lithium iron arsenide (LiFeAs) (space group P4/nmm), Zn substitutional on Li, 25% Zn by DFT-PBE → lattice constant a 3.841 Å, lattice constant c 5.865 Å, average distance from the impurity site to the 9 nearest atoms 2.719 Å, relative change in volume per atom -1.043 %
MoSi2-type OsAl2, Hg substitutional on Al, under -1.6% of biaxial strain in the (001) plane, 1 in 32 by DFT-PBE → lattice constant a 3.133 Å, lattice constant c 8.517 Å, average distance from the impurity site to the 14 nearest atoms 2.857 Å, relative change in volume per atom 0.908 %
CuPt-type InAlP2 by DFT-PBE → lattice constant a 4.049 Å, lattice constant c 19.88 Å, mass per unit volume 3.597 g/cm3, mean nearest-neighbour distance 2.428 Å, closest atom–atom distance 2.370 Å
Ga4AsBi3 (space group Amm2), Se substituting for As, 1 in 4 by DFT-PBE → lattice constant a 4.469 Å, b-axis lattice constant 8.923 Å, lattice constant c 12.59 Å, average distance from the impurity site to the 4 nearest atoms 2.722 Å, relative change in volume per atom 1.262 %
hafnium zirconium titanium oxide (HfZr2TiO8) (space group C222), vanadium substitutional on Zr, 16.7% V by DFT-PBEsol → lattice constant a 5.530 Å, b-axis lattice constant 10.29 Å, lattice constant c 5.535 Å, average distance from the impurity site to the 6 nearest atoms 1.959 Å, relative change in volume per atom -2.002 %
Ga3As2Sb (space group Imm2) by DFT-PBEsol → lattice constant a 4.113 Å, b-axis lattice constant 12.33 Å, lattice constant c 5.805 Å, mass per unit volume 5.425 g/cm3, mean nearest-neighbour distance 2.480 Å, closest atom–atom distance 2.455 Å
sodium vanadium oxide (NaV2O4) (space group P2/m) by DFT-PBE → lattice constant a 4.976 Å, b-axis lattice constant 2.949 Å, lattice constant c 5.927 Å
Mo2SeTe3 (space group Pmm2), Sb substituting for Te (site 1 of 3), 1 in 12 by rev-vdW-DF2 → lattice constant a 3.471 Å, average distance from the impurity site to the 3 nearest atoms 2.777 Å
AlBAs2 (space group R3m) by DFT-PBE → lattice constant a 3.715 Å, lattice constant c 18.72 Å, mass per unit volume 4.177 g/cm3, mean nearest-neighbour distance 2.196 Å, closest atom–atom distance 2.084 Å
Al2NP (space group R3m), Ge substituting for Al (4-fold site), 1 in 14 by PBE+D3(BJ) → lattice constant a 3.433 Å, lattice constant c 17.39 Å, mean distance between the dopant and the closest atom 1.972 Å, relative change in volume per atom -0.409 %
InGaAsSb (space group R3m), Sn substituting for As, 14.3% Sn by DFT-PBE → lattice constant a 4.411 Å, lattice constant c 21.65 Å, average distance from the impurity site to the 4 nearest atoms 2.759 Å, relative change in volume per atom 1.950 %
Ag (space group Fm-3m) by DFT-PBEsol → lattice constant a 4.052 Å, mass per unit volume 10.77 g/cm3, mean nearest-neighbour distance 2.865 Å, closest atom–atom distance 2.865 Å; vs measured: a = 4.087 Å (298 K), density 10.5 g/cm³ (bulk)